Computed values

| crystal | system | functional | remark | result |
|---|---|---|---|---|
| free-standing (100) slab of polar orthorhombic (Pca21) ZrO2 with 6 cation layers | polar axis: c, surface substitution: one O by 2 F, substitutions per face: 2, cell area: 26 Å² | HSE06 on r²SCAN+rVV10 geometries | not checked against measurements; the bare film is only metastable | reaction energy relative to the bare film per O replaced by 2 F, consuming HF and releasing H2O (negative if favorable) -1.991 eV; IE shift vs. bare film (from bulk E_v, avg. of both faces) 1.70 eV |
| a free-standing (100) film of 6 cation layers cut from antipolar orthorhombic (Pbca) Hf0.5Zr0.5O2 | indexed on a 10.0 × 5.2 × 5.1 Å cell, Hf and Zr in alternate planes, with 1 HCl taken up on each face per 27 Å² cell | one-shot HSE06 on r²SCAN+rVV10 orbitals and geometries | not checked against measurements; the bare film is only metastable | energy of adsorption on the initially bare film, per HCl (negative when energetically favoured) -1.862 eV |
| isolated slab with 8 metal-atom layers built from bulk P42/nmc HfO2 in the (112) orientation | indexing cell 3.6 Å × 3.6 Å × 5.2 Å, NH3 uptake of 1 per 36 Å² per side | LDA on r²SCAN+rVV10 geometries | not checked against measurements; the bare film is only metastable; it may have no barrier to the lower form; only metastable | energy of adsorption on the initially bare film, per NH3 (negative when energetically favoured) -1.925 eV |
| 6-cation-layer free-standing (0001) slab of hexagonal wurtzite AlN (P63mc) | (2×2) surface cell, NH2⁻ on the positive face and H⁺ on the negative face, 1 of each added per 33 Å² | r²SCAN+rVV10 | not checked against measurements; unsure, as the film's gap is nearly or fully closed in r2SCAN+rVV10; without spin, though a triplet is lower in r2SCAN+rVV10; includes the effect of the field from its faces' net charge; the bare film is only metastable; it may have no barrier to the lower form; only metastable | reaction energy relative to the bare film per pair of charges added to the surfaces, with uptake of NH3 (negative if favorable) -5.430 eV |
| 6-cation-layer free-standing (0001) slab of hexagonal wurtzite ZnO (P63mc) | 2×2 lateral supercell (A = 36 Å²), F⁻ anions added on the positive polar face and H⁺ cations on the negative one, 1 per face | LDA on r²SCAN+rVV10 geometries | not checked against measurements; unsure, as the film's gap is nearly or fully closed in r2SCAN+rVV10; includes the effect of the field from its faces' net charge; the bare film is only metastable | reaction energy relative to the bare film per pair of charges added to the surfaces, with uptake of HF (negative if favorable) -3.522 eV |